crystal; symmetry; system; theory; result
Br6CaKNp; P-31c; 237Np Mössbauer effect; DFT (r2SCAN); isomer shift against NpAl2 (Np) 29 mm/s
C15 Ir2Th; -; 193Ir Mössbauer effect; DFT (r2SCAN); isomer shift against Ir metal (Ir) 0.88 mm/s
NaNiO8S2; P-3; -; hybrid DFT (HSE06); sizes of the largest moments within atomic spheres (Ni) 1.20 μB
GaTh2; I4/mcm; -; DFT (r2SCAN); "permittivity at 633 nm (ε1) -15; permittivity at 633 nm (ε2) 28"
NaLi2AlH6; R3; -; DFT (r2SCAN); "nearest neighbours (Al–H) 1.75 Å; nearest neighbours (Li–H) 1.87 Å; nearest neighbours (Na–H) 2.11 Å"
InS2Zr; R3m; -; DFT (r2SCAN); "permittivity at 633 nm (ε1) 3.9; permittivity at 633 nm (ε2) 1.6"
Au4Ga4Sr3; Immm; -; DFT (r2SCAN); "elastic constant (C11) 73.7 GPa; elastic constant (C12) 36.1 GPa; elastic constant (C13) 54.3 GPa; elastic constant (C22) 104 GPa; elastic constant (C23) 64.3 GPa; elastic constant (C33) 99.6 GPa"
Ru12Sc2Si7; P-6; -; DFT (r2SCAN); "plasma frequency 1.99 eV; rms Fermi velocity 1.51 ×10⁵ m/s; resistivity times mean free path 20.6 ×10⁻¹⁶ Ω m²; lowest plasma frequency 1.22 eV; highest plasma frequency 2.99 eV; resistivity times mean free path along best axis 9.89 ×10⁻¹⁶ Ω m²"
NbV4Fe5; P4/mmm; -; DFT (r2SCAN); mean interband ε2 from 800 to 2500 nm 38
Ag3Gd2RbTe5; Cmcm; -; r2SCAN+rVV10; "nearest neighbours (Ag–Te) 2.76 Å; nearest neighbours (Gd–Te) 3.08 Å; nearest neighbours (Rb–Te) 3.67 Å"
Cu3Ni2Y2; C2/m; -; DFT (r2SCAN); "mean Bader charge (Y) 1.60 e; mean Bader charge (Ni) -0.71 e; mean Bader charge (Cu) -0.59 e"
Hf2P2Ti3; C2/m; -; DFT (r2SCAN); energy of formation -0.99 eV/atom
CaCoF6Fe; P42nm; -; r2SCAN+U; "energy above hull 41 meV/atom; density 3.77 g/cm³"
Cl8H2PuTl; P-1; -; r2SCAN+rVV10; "energy above hull 79 meV/atom; cohesive energy 3.06 eV/atom; density 3.73 g/cm³; formation energy with spin-orbit coupling -1.300 eV/atom"
F8Ni3Tl2; C2/m; -; r2SCAN+U; "mean Bader charge (Tl) 0.88 e; mean Bader charge (Ni) 1.48 e; mean Bader charge (F) -0.78 e"
LaSb2Zn2; Cmcm; -; DFT (r2SCAN); "absorption of a small sphere in water (400 to 700 nm) 11 μm²/μm³; absorption of a small sphere in water (700 to 1350 nm) 4.7 μm²/μm³"